compound, space group, system, method, remark, energy of formation [eV]
Ga2PdHf6, "P-62m, no. 189", "neutral argon interstitial (Ar_{i}), 27-site supercell, all Δμ = 0 relative to the elemental phases", r²SCAN+SOC, doubtful: it includes the strain energy of another functional's geometry, 6.66
Co3SrB2, "P6/mmm, no. 191", "neutral strontium-site vacancy (VSr), 36-site supercell, all Δμ = 0 relative to the elemental phases", MACE-MPA-0 (machine-learned potential), -, 0.55
Cu3Ba3Si2, "R-3m, no. 166", "neutral hydrogen interstitial (H_{i}), 32-site supercell, all Δμ = 0 relative to the elemental phases", vdW-DF-cx, doubtful: it includes the strain energy of another functional's geometry, -0.20
Zn5CdTe6, "R3, no. 146", "neutral tellurium-site vacancy (VTe) (site 1 of 4), 24-site supercell, all Δμ = 0 relative to the elemental phases", DFT-PBEsol, -, 2.65
Mo2W3NbC3, "P3m1, no. 156", "neutral molybdenum-site vacancy (VMo) (site 1 of 2), 36-site supercell, all Δμ = 0 relative to the elemental phases", r²SCAN+SOC, doubtful: it includes the strain energy of another functional's geometry, 3.65
Ga2In4Se5S, "P3m1, no. 156", "neutral indium-site vacancy (VIn) (site 2 of 4), 36-site supercell, all Δμ = 0 relative to the elemental phases", r²SCAN+D3(BJ), -, 2.64
TlScNa2Cl6, "R3, no. 146", "neutral scandium-on-thallium antisite defect (ScTl), 40-site supercell, all Δμ = 0 relative to the elemental phases", DFT (r2SCAN), -, 0.27
Nb5B2As, Fmmm, "neutral B vacancy, 32-atom cell, from the pure elements", DFT (r2SCAN), -, 3.44
Al7P2As5, Cm, "neutral As vacancy (site 3 of 5), 42-atom cell, from the pure elements", DFT (r2SCAN), -, 4.46
Ag4La3Ba, "P4/mmm, no. 123", "neutral silver-site vacancy (VAg), 32-site supercell, all Δμ = 0 relative to the elemental phases", WC, doubtful: it includes the strain energy of another functional's geometry, 1.15
CaPt4Ag, F-43m, "neutral Ag-on-Pt antisite, 24-atom cell, from the pure elements", BEEF-vdW, doubtful: it includes the strain energy of another functional's geometry, 0.91
Al2CuRh3, "P4/mmm, no. 123", "neutral copper-on-rhodium antisite defect (CuRh) (8-fold site), 24-site supercell, all Δμ = 0 relative to the elemental phases", SCAN, doubtful: it includes the strain energy of another functional's geometry, 0.54
strontium oxychloride, "P63mc, no. 186", "neutral helium interstitial (He_{i}), 44-site supercell, all Δμ = 0 relative to the elemental phases", DFT-PBEsol, -, 0.15
Ba6RhPd2Au, R3, "neutral N interstitial, 30-atom cell, from the pure elements", DFT (r2SCAN), -, -0.81
Al3Ga4ZnSr2, "P-4m2, no. 115", "neutral aluminum-on-gallium antisite defect (AlGa) (site 1 of 3), 30-site supercell, all Δμ = 0 relative to the elemental phases", r²SCAN+rVV10, -, 0.28
high-pressure hexagonal lithium carbonate, -, "neutral carbon-site vacancy (VC), 36-site supercell, all Δμ = 0 relative to the elemental phases", DFT-PBEsol, -, 6.17
Fe3Mg2P, "R-3m, no. 166", "neutral magnesium-on-iron antisite defect (MgFe), 24-site supercell, all Δμ = 0 relative to the elemental phases", DFT (r2SCAN), not the ground state, 0.79
SnGaMg14, "P-6m2, no. 187", "neutral tin-on-magnesium antisite defect (SnMg) (next to 1 Ga, 10 Mg and 1 Sn), 32-site supercell, all Δμ = 0 relative to the elemental phases", SCAN, doubtful: it includes the strain energy of another functional's geometry, -0.29
ordered In0.75Al0.25N, "Pm, no. 6", "neutral aluminum-site vacancy (VAl) (site 1 of 2), 32-site supercell, all Δμ = 0 relative to the elemental phases", hybrid DFT (HSE06), -, 9.07
Mo3Ta4, "R-3m, no. 166", "neutral molybdenum-on-tantalum antisite defect (MoTa) (site 2 of 2), supercell of 28 atoms, under molybdenum-rich conditions", DFT-PBEsol, -, -0.13
Nb4Ti2CN5, "P1, no. 1", "neutral niobium-site vacancy (VNb) (site 1 of 4), 36-site supercell, all Δμ = 0 relative to the elemental phases", DFT-PBEsol, -, 1.88
Al2Ga2In3P7, "R3m, no. 160", "neutral phosphorus-site vacancy (VP) (site 5 of 7), 42-site supercell, all Δμ = 0 relative to the elemental phases", DFT (r2SCAN), -, 3.34
Ca2Cu3Ge, P63/mmc, "neutral Cu vacancy, 36-atom cell, from the pure elements", hybrid DFT (HSE06), doubtful: it includes the strain energy of another functional's geometry, 0.82
Mg4ZrNb3N8, R-3m, "neutral Mg vacancy (site 1 of 2), 32-atom cell, from the pure elements", DFT (r2SCAN), -, 2.87
Sn4Au3Sr2Ge, "P-4m2, no. 115", "neutral tin self-interstitial (Sn_{i}), 30-site supercell, all Δμ = 0 relative to the elemental phases", SevenNet-0 (machine-learned potential), -, 0.77
GaW2Si3, "P4mm, no. 99", "neutral tungsten-site vacancy (VW) (next to 1 Ga and 9 Si), 24-site supercell, all Δμ = 0 relative to the elemental phases", DFT (r2SCAN), -, 3.74
Ga7As6Sb, "Cm, no. 8", "neutral gallium-site vacancy (VGa) (site 2 of 7), 42-site supercell, all Δμ = 0 relative to the elemental phases", PET-OMat-S (machine-learned potential), -, 2.85
TiTlCs2Cl6, "R-3, no. 148", "neutral cesium-site vacancy (VCs), 30-site supercell, all Δμ = 0 relative to the elemental phases", PET-OMat-S (machine-learned potential), -, 2.53
Co5Fe11, "P4/mmm, no. 123", "neutral iron-site vacancy (VFe) (site 3 of 4), supercell of 32 atoms, under iron-rich conditions", r²SCAN+rVV10, doubtful: it includes the strain energy of another functional's geometry, 1.97
ordered Cd0.125Zn0.875S0.75Te0.25, "P3m1, no. 156", "neutral sulfur-site vacancy (VS) (site 6 of 6), 48-site supercell, all Δμ = 0 relative to the elemental phases", DFT (LDA), doubtful: it includes the strain energy of another functional's geometry, 4.29
AlCoGd3S7, "P63, no. 173", "neutral sulfur-site vacancy (VS) (site 3 of 3), 24-site supercell, all Δμ = 0 relative to the elemental phases", DFT (r2SCAN), doubtful: it includes the strain energy of another functional's geometry, 2.78
ordered Mg0.2Hg0.6Zn0.2Te, "Cm, no. 8", "neutral mercury-site vacancy (VHg) (site 1 of 3), 30-site supercell, all Δμ = 0 relative to the elemental phases", vdW-DF3-opt2, doubtful: it includes the strain energy of another functional's geometry, 1.14